First-principles data

crystal; space group; theory; cell volume per atom [Å^3/atom]
hexagonal CeHBrCl; No. 187; r2SCAN+rVV10; 23.2
monoclinic TiPd2Au4; No. 12; r2SCAN; 16.4
orthorhombic Ta4IrC2; No. 63; r2SCAN; 13.9
orthorhombic La2Pt3Al4Si2; No. 65; r2SCAN; 19.5
monoclinic Zn3PAt3; No. 6; r2SCAN+rVV10; 31.0
orthorhombic Cs5Fe3O6; No. 19; r2SCAN+U; 23.1
triclinic C20H15OPS2; No. 2; r2SCAN+rVV10; 10.4
orthorhombic CaSn2; No. 65; r2SCAN; 27.1
RbBa2IO6; R-3; r2SCAN; 17.3
trigonal FrNi2Te3; No. 164; r2SCAN+rVV10; 31.1
Ba2CeYO5; Cmc21; r2SCAN+U; 17.8
monoclinic LaIrAl11; No. 12; r2SCAN; 17.1
tetragonal ZrCoZn5; No. 123; r2SCAN; 15.8
tetragonal VRh6Ga; No. 123; r2SCAN; 13.6
Cu2CoGa; P4/mmm; r2SCAN; 12.0
MoCr3; Fm-3m; r2SCAN; 13.5
monoclinic Rb(NH3)2Br; No. 15; r2SCAN+rVV10; 13.2
tetragonal La8Ir5Pt; No. 82; r2SCAN; 26.2
trigonal LaRhSbO6; No. 149; r2SCAN; 13.8
KNpTeSe; R3m; r2SCAN+rVV10; 33.7
monoclinic BaSr3Zr4Se12; No. 6; r2SCAN+rVV10; 26.1
Ca2LaMg9; R-3m; r2SCAN; 27.2
tetragonal EuAu2Ge2; No. 139; r2SCAN; 20.8
monoclinic Ba2MgGa3; No. 8; r2SCAN; 27.7